According to r²SCAN+rVV10, lanthanum diantimonide (LaSb<sub>2</sub>) in Cmce, orthorhombic has an interband contribution to ε<sub>2</sub> at 3 eV of 16 and an interband contribution to ε<sub>2</sub> at 5 eV of 9.3.
According to r2SCAN, Y<sub>2</sub>Ir<sub>5</sub>AlB<sub>2</sub> in P4/mbm, tetragonal has an interband contribution to ε<sub>2</sub> at 3 eV of 14 and an interband contribution to ε<sub>2</sub> at 5 eV of 10.